We ran DFT-HSE06 on cobalt in an interstitial position in alpha-Al₂O₃ (charge 0, spin 1/2, about C1 symmetry, nucleus: Al with 5 O at 1.83 to 1.99 Å, 2.38 Å from the atom with the most spin) (remark: this charge is never the stable one; the isotropic part lacks core polarization) and found that its isotropic hyperfine parameter a for ²⁷Al is -34.2 MHz and its ²⁷Al anisotropic hyperfine constant b (A∥ = a + 2b) is -0.66 MHz.
We ran PBEsol on HSE06 geometries on a silicon-on-aluminum substitution adjacent to a titanium-on-aluminum substitution in AlN (charge -1, spin 3/2, about C1 symmetry, nucleus: Al with 4 N at 1.80 to 1.90 Å, 3.19 Å from the atom with the most spin) (remark: the isotropic part lacks core polarization) and found that its isotropic hyperfine parameter a for ²⁷Al is 16.9 MHz and its ²⁷Al anisotropic hyperfine constant b (A∥ = a + 2b) is 0.70 MHz.